Computed values

hybrid DFT (HSE06) run on orthorhombic RuPtO₄ [Cmmm, no. 65], -2.4% (001) biaxial strain (remark: doubtful: the run may have ended in a false, metastable or unconverged electronic or spin state) finished: softest optical mode frequency at q = 0 (negative if unstable) = -1141 1/cm
MS-PBEl run on hexagonal SrPdAg₄ [P-6m2, no. 187] finished: D(E) averaged from about 0.2 eV below to about 0.2 eV above E_F = 0.279 states/eV per atom
mTASK run on trigonal CsZnInBr₆ [P312, no. 149] (remark: doubtful) finished: orientationally averaged effective hole mass (harmonic average) = 2.501 m₀
DFT (r2SCAN) run on Rb3AuC4N4 [R3c] finished: relative permittivity ε_r (electronic contribution, averaged over directions) = 2.531, n_∞ (orientational average) = 1.591, refractive index difference n_e − n_o = -0.009
PET-OMat-S (machine-learned potential) run on trigonal Cd₆S₂SeTe₃ [P3m1, no. 156] finished: mean atomic volume = 31.7 Å³ per atom
DFT (PBEsol) run on tetragonal HfAlSe [P4/nmm, no. 129], in the HfGaSe lattice (remark: doubtful: two programs disagree under PBEsol) finished: c-axis resistivity scaling figure of merit (ρ_0λ) = 32.92 10⁻¹⁶ Ω m²
WC run on Tl2CuSbS4 [I-42m] finished: D(E) averaged from about 0.2 eV below to about 0.2 eV above E_F = 0.400 states/eV per atom
PET-MAD-S 1.6 (machine-learned potential) run on MgZrZn [P4/nmm], +3.6% biaxial strain in the (001) plane finished: mean atomic volume = 20.1 Å³ per atom
rMS-RPBEl run on trigonal Cs₂La₂SSe₃ [P3m1, no. 156] finished: mean atomic volume = 36.7 Å³ per atom
hybrid DFT (HSE06) run on monoclinic GeSi₃C₆ [Cm, no. 8] finished: softest optical mode frequency at q = 0 (negative if unstable) = 160.2 1/cm
DFT (PBEsol) run on tetragonal Mn₂FeAl [P4/mmm, no. 123] finished: softest optical mode frequency at q = 0 (negative if unstable) = 154.7 1/cm
DFT (PBEsol) run on V4SiTe8 [F-43m] finished: density = 6.716 g/cm^3, average nearest-neighbor distance = 2.584 Å, a-axis length = 10.74 Å, mean first-shell distance at the Te site = 2.586 Å
DFT (r2SCAN) run on tetragonal CsNa₂SbS₄ [I-42m, no. 121] finished: largest normal-mode wavenumber at the simulation cell's Brillouin-zone center = 374.7 1/cm
SevenNet-l3i5 (machine-learned potential) run on RuPtP [F-43m] finished: softest optical mode frequency at q = 0 (negative if unstable) = 150.7 1/cm
DFT (r2SCAN) run on Mo3WN2 [Pmm2], +1% uniaxial strain along [001] finished: mean atomic volume = 12.0 Å³ per atom
DFT (r2SCAN) run on trigonal CaZn₅Te₆ [P3m1, no. 156] finished: mean atomic volume = 30.7 Å³ per atom
rev-vdW-DF2 run on orthorhombic BiSbOS₂ [Ima2, no. 46] (remark: doubtful: it includes the strain energy of another functional's geometry) finished: heat of formation = -0.71 eV atom⁻¹
r2SCAN+rVV10 run on ZrTi3Te8 [R-3m] (remark: doubtful: it includes the strain energy of another functional's geometry) finished: heat of formation = -0.86 eV atom⁻¹
DFT (LDA) run on ScMoN3 [Pmc21] finished: calculated lowest direct bandgap = 1.426 eV
DFT (PBEsol) run on cubic CdS [F-43m, no. 216], ε = +2% along [001], all other strain components zero finished: energy relative to the unstrained structure = 2.263 meV per atom, uniaxial stress (+ tensile, − compressive) = 1.458 GPa
HISS+SOC run on orthorhombic AuSn₂ [Pnnm, no. 58] finished: calculated band gap = 0.00 eV [lab value: AuSn2 (Pbca): band gap 0 eV (a metal, no gap)]
DFT (PBEsol) run on orthorhombic SrLuAgSe₃ [Cmcm, no. 63] finished: mean atomic volume = 24.1 Å³ per atom
vdW-DF3-opt1 run on orthorhombic Ba₂SrCa [Cmm2, no. 35] finished: heat of formation = 0.02 eV atom⁻¹
rVV10 run on monoclinic SnWMoS₆ [Cm, no. 8], ε = +2% along [010], all other strain components zero finished: calculated band gap = 0.17 eV